First-principles data

When polar orthorhombic (Pca21) Hf0.5Zr0.5O2 with Sr on 6.25% of the cation sites and Nb on 12.5% of the cation sites (stress-free, one quasi-random Hf13Zr13Nb4Sr2O64 cell) is calculated with r2SCAN+rVV10 (remark: not checked against measurements), the Hill-averaged bulk modulus is 197 GPa and the shear modulus G (VRH) is 97 GPa. When V,N-codoped polar orthorhombic ZrO$_2$ (Pca2₁) with V on 3.12% of cation sites and N on 1.56% of anion sites (stress-free, Zr$_{31}$VO$_{63}$N SQS supercell, one configuration) is calculated with r2SCAN+rVV10 (remark: not checked against measurements), the Hill-averaged bulk modulus is 199 GPa and the shear modulus G (VRH) is 104 GPa. When polar o-HfO$_2$ with 6.25% of the cations replaced by Y, placed by filling adjacent cation planes normal to its b axis in turn, and 1.56% of the O sites vacant for compensation (Hf$_{30}$Y$_2$O$_{63}$ supercell, cell shape and volume relaxed to zero stress) is calculated with LDA (remark: not checked against measurements), the Hill-averaged bulk modulus is 226 GPa and the shear modulus G (VRH) is 111 GPa. We ran r2SCAN+rVV10 on monoclinic P21/c Hf$_{0.25}$Zr$_{0.75}$O$_2$ with 6.25% cation-site Al doping and 1.56% of O sites vacant for charge compensation (stress-free, Zr$_{23}$Hf$_7$Al$_2$O$_{63}$ SQS supercell, one configuration) (remark: not checked against measurements) and found that its Hill-averaged bulk modulus is 190 GPa and its shear modulus G (VRH) is 87 GPa. When Mg-doped polar orthorhombic Hf$_{0.75}$Zr$_{0.25}$O$_2$ (Pca2₁) with Mg on 6.25% of cation sites and charge-compensating vacancies on 3.12% of O sites (stress-free, Hf$_{23}$Zr$_7$Mg$_2$O$_{62}$ SQS supercell, one configuration) is calculated with PBEsol (remark: not checked against measurements), the Hill-averaged bulk modulus is 206 GPa and the shear modulus G (VRH) is 97 GPa. When polar orthorhombic (space group No. 29) ZrO$_2$ co-substituted with Y (12.5% of cation sites) and Si (6.25% of cation sites) plus compensating O-site vacancies (3.12% of O sites) (stress-free, Zr$_{26}$Y$_4$Si$_2$O$_{62}$ SQS supercell, one configuration) is calculated with r2SCAN (remark: not checked against measurements), the Hill-averaged bulk modulus is 183 GPa and the shear modulus G (VRH) is 79 GPa. When polar orthorhombic (Pca21) Hf0.5Zr0.5O2 with Sc on 12.5% of the cation sites and W on 6.25% of the cation sites (stress-free, one quasi-random Hf13Zr13Sc4W2O64 cell) is calculated with HSE06 (remark: not checked against measurements), the Hill-averaged bulk modulus is 177 GPa and the shear modulus G (VRH) is 100 GPa. We ran r2SCAN+rVV10 on tetragonal P42/nmc HfO$_2$ with Sr and Mo substituting 6.25% and 6.25% of the cations, respectively (stress-free, Hf$_{28}$Sr$_2$Mo$_2$O$_{64}$ SQS supercell, one configuration) (remark: not checked against measurements; the tetragonal cell is distorted, and is tetragonal only on average) and found that its Hill-averaged bulk modulus is 211 GPa and its shear modulus G (VRH) is 62 GPa. When Tm-doped polar orthorhombic ZrO$_2$ (Pca2₁) with Tm on 6.25% of cation sites and charge-compensating vacancies on 1.56% of O sites (stress-free, Zr$_{30}$Tm$_2$O$_{63}$ SQS supercell, one configuration) is calculated with LDA (remark: not checked against measurements), the Hill-averaged bulk modulus is 222 GPa and the shear modulus G (VRH) is 101 GPa. When polar Pca2₁ HfO$_2$ with cation-site fractions of 6.25% Y and 3.12% W (stress-free, Hf$_{29}$Y$_2$WO$_{64}$ SQS supercell, one configuration) is calculated with r2SCAN+rVV10 (remark: not checked against measurements), the Hill-averaged bulk modulus is 218 GPa and the shear modulus G (VRH) is 115 GPa. When tetragonal (P42/nmc) HfO2 with Sr on 6.25% of the cation sites and Nb on 12.5% of the cation sites (stress-free, one quasi-random Hf26Nb4Sr2O64 cell) is calculated with r2SCAN+rVV10 (remark: not checked against measurements; the tetragonal cell is distorted, and is tetragonal only on average), the Hill-averaged bulk modulus is 161 GPa and the shear modulus G (VRH) is 39 GPa. We ran r2SCAN+rVV10 on Sr-doped monoclinic HfO$_2$ (P21/c) with 3.12% of cation sites doped, charge-compensating O vacancies on 1.56% of O sites and uncompensated O vacancies on a further 1.56% (stress-free, Hf$_{31}$SrO$_{62}$ SQS supercell, one configuration) (remark: not checked against measurements) and found that its Hill-averaged bulk modulus is 178 GPa and its shear modulus G (VRH) is 98 GPa. We ran HSE06 on polar Pca2₁ Hf$_{0.5}$Zr$_{0.5}$O$_2$ with cation-site fractions of 6.25% Mg and 12.5% Nb (stress-free, Hf$_{13}$Zr$_{13}$Nb$_4$Mg$_2$O$_{64}$ SQS supercell, one configuration) (remark: not checked against measurements) and found that its Hill-averaged bulk modulus is 183 GPa and its shear modulus G (VRH) is 102 GPa. We ran r2SCAN+rVV10 on monoclinic P21/c ZrO$_2$ co-doped with Zn (6.25%) and W (6.25%) on the cation sublattice (stress-free, Zr$_{28}$Zn$_2$W$_2$O$_{64}$ SQS supercell, one configuration) (remark: not checked against measurements) and found that its Hill-averaged bulk modulus is 158 GPa and its shear modulus G (VRH) is 85 GPa. We ran r2SCAN+rVV10 on Ho-doped polar orthorhombic HfO$_2$ (Pca2₁) with Ho on 6.25% of cation sites and charge-compensating vacancies on 1.56% of O sites (stress-free, Hf$_{30}$Ho$_2$O$_{63}$ SQS supercell, one configuration) (remark: not checked against measurements) and found that its Hill-averaged bulk modulus is 220 GPa and its shear modulus G (VRH) is 111 GPa. We ran r2SCAN+rVV10 on tetragonal (P42/nmc) ZrO2 with La on 3.12% of the cation sites, Sc on 3.12% of the cation sites and compensating vacancies on 1.56% of the O sites (stress-free, one quasi-random Zr30LaScO63 cell) (remark: not checked against measurements) and found that its Hill-averaged bulk modulus is 180 GPa and its shear modulus G (VRH) is 64 GPa.